Compound; Case; Functional; Mayer bond order of the additional H–Al bond between the two reactants; Total Hirshfeld charge of the reactant 1 fragment [e]
entrance-channel complex of the gas-phase ZrH₂Cl₂ + AlH₃ → ZrH₃Cl + AlH₂Cl exchange reaction; S = 0; ωB97X-D3(BJ); 0.65; -0.13
product complex (PC) for the ligand exchange TiHI₃(g) + AlH₃(g) → TiH₂I₂(g) + AlH₂I(g); S = 0; ωB97X-D3(BJ); 0.59; -0.13
the reactant complex of the gas-phase ligand exchange ZrHCl3 + AlH3 → ZrH2Cl2 + AlH2Cl; singlet; ωB97X-D3(BJ); 0.61; -0.13